Q: What does r2SCAN+rVV10 give for the band of the bend of OH bonded to Si (mixed with the Si-O stretch of OH bonded to Si; motion of the slab's own bonds; 2 modes per cell) at the reacting site before the step O-H* + SiMe2(NMe2)2 → O-SiMe2(NMe2)* + HNMe2 on low-cristobalite SiO2(101) (single-silanol coverage: 4.9 nm⁻²) (1.6 nm² cell)?
A: The share of the named motion in the band is 62 %.